formula  symmetry  theory  maximum local spin moment [μ_B]
Ni12Co5FeMn2  Pm, No. 6  HSE  3.933